Simulation summary

When AlZn4TlLi2S8 (space group P-42m, No. 111) is calculated with r²SCAN+rVV10, the bulk modulus B is 62 GPa.